compound & symmetry & case & method & remark & surface energy per unit area [J/m²] \\
\hline
Nb$_4$CrN$_5$ & I4/m & (100) surface, 6.9 Å thick film & r²SCAN & - & 1.6 \\
CoNi$_2$Zn & R-3m & (10-10) surface, 5.1 Å thick film & SevenNet-l3i5 (machine-learned potential) & - & 1.8 \\
MgTaPt$_2$ & P4/mmm & (110) surface, 8.1 Å thick film & r²SCAN & - & 2.1 \\
Sc4BBi2 & I4/mmm & (001) surface, 7.5 Å film & r2SCAN+SOC & - & 0.5 \\
RhPt$_8$Pd$_2$ & C2/m & (001) surface, 5.9 Å thick film & r²SCAN & - & 2.0 \\
MgSc$_5$Ir$_4$ & P4/mmm & (110) surface, 6.6 Å thick film & optB88-vdW & doubtful: it includes the strain energy of another functional's geometry & 1.7 \\
Mn$_2$RuSn & F-43m & (110) surface, 4.3 Å thick film & PBEsol & - & 1.8 \\
Ge$_2$SbTe$_4$ & C2/m & (110) surface, 11.6 Å thick film & PET-OMat-S (machine-learned potential) & - & 0.1 \\
L12 Ni$_3$Fe & Pm-3m & (311) surface, 5.3 Å thick film & EAM (force field) & - & 2.1 \\
tetragonal rutile vanadium dioxide & - & (100) surface, 4.5 Å thick film & PET-OMat-S (machine-learned potential) & - & 1.0 \\
MgZrNi$_2$ & Amm2 & (010) surface, 5.0 Å thick film & HSE06 & doubtful: it includes the strain energy of another functional's geometry & 1.7 \\
RhZn$_2$Al$_6$ & P-62m & (10-10) surface, 18.4 Å thick film & LDA & doubtful: it includes the strain energy of another functional's geometry & 1.2 \\
CoNiCu & P4mm & (110) surface, 6.9 Å film & EAM (force field) & - & 1.8 \\
potassium dititanate (K$_2$Ti$_2$O$_5$) & C2/m & (010) surface, 5.7 Å thick film & r2SCAN+D3(BJ)-ATM & doubtful: it includes the strain energy of another functional's geometry & 0.8 \\
MgPb$_2$SSe$_2$ & P3m1 & (11-20) surface, 10.2 Å thick film & vdW-DF2 & doubtful: it includes the strain energy of another functional's geometry & 0.4 \\
ScInZnSe$_3$ & P2$_1$/m & (010) surface, 7.7 Å thick film & PBEsol & - & 0.5 \\
GeSi$_8$C & R3m & (11-20) surface, 3.7 Å thick film & HSE06 & doubtful: it includes the strain energy of another functional's geometry & 0.9 \\
Co$_4$NiAl$_5$ & P4/mmm & (110) surface, 6.0 Å thick film & PBEsol & - & 2.3 \\
La$_8$Ag$_2$Al & C2/m & (110) surface, 9.8 Å thick film & optB86b-vdW & doubtful: it includes the strain energy of another functional's geometry & 1.0 \\
YbIn3 & Pm-3m & (111) surface, 10.5 Å film & SevenNet-0 (machine-learned potential) & - & 0.5 \\
Ca2PdAl3 & P63/mmc & (10-10) surface, 14.5 Å film & PET-OMAD-S (machine-learned potential) & - & 0.9 \\
MnPd$_2$Ga & I4/mmm & (100) surface, 5.9 Å thick film & PBEsol & - & 1.7 \\
InMnI3 & C2/m & (110) surface, 8.5 Å film & BEEF-vdW & not the ground state; doubtful: it includes the strain energy of another functional's geometry & 0.1 \\
SrCuMnSe3 & P21/m & (010) surface, 3.9 Å film & PBEsol+SOC & - & 0.4 \\
SrAgAl2Si & Imm2 & (010) surface, 4.4 Å film & HSE06 & doubtful: it includes the strain energy of another functional's geometry & 0.9 \\
Y$_4$Ir$_2$Pd & R-3m & (10-11) surface, 12.3 Å thick film & PBEsol & - & 1.5 \\
CoPd3Ni3 & R3m & (11-20) surface, 6.5 Å film & r²SCAN & - & 1.8 \\
W$_3$Ag & Immm & (010) surface, 6.6 Å thick film & PBEsol & - & 2.8 \\
L12 VPt$_3$ & - & (311) surface, 4.7 Å thick film & PET-OMat-S (machine-learned potential) & - & 1.8 \\
Ti$_2$MnFe & Fm-3m & (110) surface, 8.3 Å thick film & r²SCAN & doubtful & 2.1 \\
TiV$_5$W$_6$ & Immm & (001) surface, 6.5 Å thick film & PBEsol & - & 3.2 \\
RuNi2Cu & P4/mmm & (110) surface, 5.4 Å film & PBEsol & - & 2.7 \\